Computed values

When WCoRu (Imm2) is calculated with optB88-vdW, the theoretical band gap is 0.0 eV.